{"formula": "bare ruthenium(0001)", "case": "reaction Ru(EtCp)2 → C14H17Ru* + H* (by C-H scission; Ru(EtCp)2 = bis(ethylcyclopentadienyl)ruthenium) at a full inhibitor layer of 2,2,6,6-tetramethyl-3,5-heptanedione (enol) (bound by Hthd → C11H19O2* + ½ H2; 1.9 per nm²), simulation cell cross-section 1.57 nm²", "xc": "r²SCAN+rVV10", "remark": "an unconfirmed saddle", "reacting C-H distance at the transition state [Å]": 1.73, "reacting H-Ru distance at the transition state [Å]": 2.04, "reacting C-Ru distance at the transition state [Å]": 2.34}
{"formula": "bare tungsten(110)", "case": "reaction Hf(MeCp)2Me(OMe) → C14H19HfO* + H* (by C-H scission; Hf(MeCp)2Me(OMe) = methoxo(methyl)bis(methylcyclopentadienyl)hafnium) at a full inhibitor layer of pyridine (bound by pyridine → C5H4N* + ½ H2; 4.7 per nm²), less one molecule per cell,, simulation cell cross-section 1.48 nm²", "xc": "r²SCAN+rVV10", "remark": "the reference layer relaxed to a lower form", "reacting C-H distance at the transition state [Å]": 1.69, "reacting H-W distance at the transition state [Å]": 2.79, "reacting C-W distance at the transition state [Å]": 2.72}
{"formula": "bare copper(111)", "case": "reaction Ru(EtCp)2 → C14H17Ru* + H* (by C-H scission; Ru(EtCp)2 = bis(ethylcyclopentadienyl)ruthenium) at a full inhibitor layer of butanethiol (bound by BuSH → C4H9S* + ½ H2; 6.1 per nm²), less one molecule per cell,, simulation cell cross-section 1.48 nm²", "xc": "r²SCAN+rVV10", "remark": "an unconfirmed saddle", "reacting C-H distance at the transition state [Å]": 1.85, "reacting H-Cu distance at the transition state [Å]": 1.60, "reacting C-Cu distance at the transition state [Å]": 2.19}
{"formula": "bare molybdenum(110)", "case": "reaction Mo(C6H6)2 → C12H11Mo* + H* (by C-H scission) at a full inhibitor layer of aniline (bound by aniline → C6H6N* + ½ H2; 2.6 per nm²), less one molecule per cell,, simulation cell cross-section 1.54 nm²", "xc": "r²SCAN+rVV10", "reacting C-H distance at the transition state [Å]": 1.47, "reacting H-Mo distance at the transition state [Å]": 1.82, "reacting C-Mo distance at the transition state [Å]": 2.21}